Within GFN1-xTB (tight binding), rhombohedral In<sub>4</sub>AlP<sub>5</sub> in R3m (-1% uniaxial strain along [0001]) is found to have a total energy per atom referenced to zero strain of 0.730 meV per atom and a uniaxial stress (tension positive) of -0.916 GPa.